Simulation summary

Formula & Symmetry & Case & Functional & Remark & E_ads per N atom (vs. ½ N₂, negative = exothermic, ZPE excluded) [eV] \\
\hline
NiAl & Pm3̄m & free-standing 3.04 nm thick (110) film, thickness: 15 atomic layers, adsorbate: N (ordered, top side only), coverage: 8.6 atoms/nm² & PBEsol on rescaled r2SCAN geometries & not checked against measurements & 0.34 \\